DFT results

Within r2SCAN on r2SCAN+rVV10 geometries, an Al atom (bonded to O and 2 C, and to Ge of the surface) of intact adsorbed AlMe2(OiPr) on clean (100) surface of germanium with p(2×2) ordering of buckled dimers (coverage 0.78 per nm²) is found to have a Bader charge on Al in the ground state of 2.26 e, a Bader charge on core-ionised Al, counting the hole's positive charge of 2.02 e and a Bader electrons gained by the adsorbate upon core-hole creation (overestimates the charge transfer) of 0.69. Within r2SCAN, a C atom occupying an O lattice site neighboring a Ca atom occupying an Al lattice site in sapphire (Al2O3) (charge +1, atom: Al with 3 O at 1.72 to 1.75 Å and 1 C at 1.93 Å, 1.9 Å from the defect) is found to have a ground-state Bader charge of Al of 2.44 e and a Δq_Bader(Al) relative to the pristine bulk of -0.07 e.